According to RPBE, a Ru$_{5}$Si$_{4}$Zn(001) slab (P4/mmm) has a DFT-RPBE adsorption energy E$_{ad}$ of molecularly adsorbed N$_{2}$ of -0.82 eV.

According to RPBE, a B$_{5}$Ir$_{2}$PtRu$_{2}$(101) slab (Imm2) has a DFT-RPBE adsorption energy E$_{ad}$ of molecularly adsorbed N$_{2}$ of -0.38 eV.

At the RPBE level, a GaSiTi(010) slab (Cmcm) shows a DFT-RPBE adsorption energy E$_{ad}$ of molecularly adsorbed N$_{2}$ of -0.51 eV.

According to RPBE, a MgNi$_{4}$Ti$_{3}$(0001) slab (R$\bar{3}$m) has a DFT-RPBE adsorption energy E$_{ad}$ of molecularly adsorbed N$_{2}$ of -1.43 eV.

According to RPBE, the (010) surface of Mn2Co3Al (Cmmm) has a DFT-RPBE adsorption energy E$_{ad}$ of molecularly adsorbed N$_{2}$ of -0.39 eV.

According to RPBE, a NiScZr$_{2}$(010) slab (Cmcm) has a DFT-RPBE adsorption energy E$_{ad}$ of molecularly adsorbed N$_{2}$ of -2.93 eV.

According to RPBE, an AlFe$_{7}$(001) slab (I4/mmm) has a DFT-RPBE adsorption energy E$_{ad}$ of molecularly adsorbed N$_{2}$ of -0.22 eV.

According to RPBE, a Hf$_{4}$N$_{3}$(10$\bar{1}$1) slab (R3m) has a DFT-RPBE adsorption energy E$_{ad}$ of molecularly adsorbed N$_{2}$ of -3.11 eV.

At the RPBE level, an Ag$_{2}$Al$_{7}$Ca$_{3}$(0001) slab (R$\bar{3}$m) shows a DFT-RPBE adsorption energy E$_{ad}$ of molecularly adsorbed N$_{2}$ of -0.16 eV.

At the RPBE level, the (010) surface of Th2CoC (Cmcm) shows a DFT-RPBE adsorption energy E$_{ad}$ of molecularly adsorbed N$_{2}$ of -0.73 eV.

According to RPBE, an In$_{8}$NiY$_{2}$(113) slab (P4/mmm) has a DFT-RPBE adsorption energy E$_{ad}$ of molecularly adsorbed N$_{2}$ of -0.31 eV.

According to RPBE, a CoNi$_{5}$Y$_{2}$(0001) slab (R3m) has a DFT-RPBE adsorption energy E$_{ad}$ of molecularly adsorbed N$_{2}$ of -1.38 eV.

At the RPBE level, the (110) surface of NiIr2 (Immm) shows a DFT-RPBE adsorption energy E$_{ad}$ of molecularly adsorbed N$_{2}$ of -0.26 eV.

At the RPBE level, a BDyRu$_{2}$(101) slab (Pnma) shows a DFT-RPBE adsorption energy E$_{ad}$ of molecularly adsorbed N$_{2}$ of -1.68 eV.

At the RPBE level, an InNZr$_{2}$(0001) slab (P6$_{3}$/mmc) shows a DFT-RPBE adsorption energy E$_{ad}$ of molecularly adsorbed N$_{2}$ of -1.98 eV.

At the RPBE level, an AlGe$_{3}$Hf$_{2}$(001) slab (Amm2) shows a DFT-RPBE adsorption energy E$_{ad}$ of molecularly adsorbed N$_{2}$ of -0.17 eV.

At the RPBE level, an InNZr$_{3}$(100) slab (Pm$\bar{3}$m) shows a DFT-RPBE adsorption energy E$_{ad}$ of molecularly adsorbed N$_{2}$ of -2.63 eV.

According to RPBE, a MgPtSm(11$\bar{2}$0) slab (P$\bar{6}$2m) has a DFT-RPBE adsorption energy E$_{ad}$ of molecularly adsorbed N$_{2}$ of -0.64 eV.

At the RPBE level, a Cd$_{3}$GaSr$_{2}$(001) slab (Cm) shows a DFT-RPBE adsorption energy E$_{ad}$ of molecularly adsorbed N$_{2}$ of -0.14 eV.

At the RPBE level, the (100) surface of TiCoNi2 (Amm2) shows a DFT-RPBE adsorption energy E$_{ad}$ of molecularly adsorbed N$_{2}$ of -0.53 eV.

According to RPBE, a Ga$_{4}$LaPt$_{6}$(20$\bar{2}$1) slab (P$\bar{6}$m2) has a DFT-RPBE adsorption energy E$_{ad}$ of molecularly adsorbed N$_{2}$ of -0.12 eV.

At the RPBE level, the (011) surface of orthorhombic Fe3B (Pnma) shows a DFT-RPBE adsorption energy E$_{ad}$ of molecularly adsorbed N$_{2}$ of -0.50 eV.

According to RPBE, the (0001) surface of La₄Ir₂I (R3̄m, rhombohedral) has a DFT-RPBE adsorption energy E$_{ad}$ of molecularly adsorbed N$_{2}$ of -0.12 eV.

At the RPBE level, a Co$_{4}$FeMn$_{3}$(001) slab (P4/mmm) shows a DFT-RPBE adsorption energy E$_{ad}$ of molecularly adsorbed N$_{2}$ of -0.19 eV.

According to RPBE, an AuLa$_{2}$Rh$_{2}$(041) slab (Cmmm) has a DFT-RPBE adsorption energy E$_{ad}$ of molecularly adsorbed N$_{2}$ of -0.12 eV.

According to RPBE, a Hf$_{3}$N$_{2}$Si(10$\bar{1}$0) slab (P6$_{3}$/mmc) has a DFT-RPBE adsorption energy E$_{ad}$ of molecularly adsorbed N$_{2}$ of -0.54 eV.

According to RPBE, an InNPu$_{3}$(111) slab (Pm$\bar{3}$m) has a DFT-RPBE adsorption energy E$_{ad}$ of molecularly adsorbed N$_{2}$ of -0.53 eV.

At the RPBE level, an Os$_{5}$Si$_{4}$Zn(001) slab (P4/mmm) shows a DFT-RPBE adsorption energy E$_{ad}$ of molecularly adsorbed N$_{2}$ of -0.86 eV.

At the RPBE level, an AlGe$_{3}$Ti$_{2}$(001) slab (Amm2) shows a DFT-RPBE adsorption energy E$_{ad}$ of molecularly adsorbed N$_{2}$ of -0.18 eV.

At the RPBE level, a V$_{3}$Zn(211) slab (Pm$\bar{3}$n) shows a DFT-RPBE adsorption energy E$_{ad}$ of molecularly adsorbed N$_{2}$ of -2.50 eV.

At the RPBE level, a full-Heusler Fe$_{2}$SiTi(110) slab shows a DFT-RPBE adsorption energy E$_{ad}$ of molecularly adsorbed N$_{2}$ of -1.33 eV.

According to RPBE, a LuNiP(10$\bar{1}$4) slab (P6$_{3}$/mmc) has a DFT-RPBE adsorption energy E$_{ad}$ of molecularly adsorbed N$_{2}$ of -0.63 eV.